Computed values

Q: What does one-shot HSE06 on r2SCAN+rVV10 orbitals and geometries give for a Pca2_1 Hf0.5Zr0.5O2 (111) slab in vacuum (10 cation layers) (polar c axis, layer-by-layer Hf/Zr ordering, coverage of 4 H2O on each face with 1 H⁺ relocated from the positive to the negative face, both per 45 Å²) (remark: not checked against measurements)?
A: The surface energy per unit area (mean of both faces, relative to the crystal and free H2O at 0 K) is -0.17 J m⁻², the E_form from bulk monoclinic P21/c and free molecular H2O at 0 K is 42.5 meV per cation, the relative energy of the parent bulk polymorph, referenced to bulk monoclinic P21/c is 66.1 meV per cation and the H2O adsorption energy per cell relative to the bare film (negative = favorable) is -9.031 eV.